Computed values

rhombohedral As4B4InN (space group R3m, No. 160), ε_biax = +2.4% in the (10-10) plane, all other strains zero; MACE-MPA-0 (machine-learned potential) (remark: without LO-TO splitting); highest Γ-point phonon frequency: 606 cm⁻¹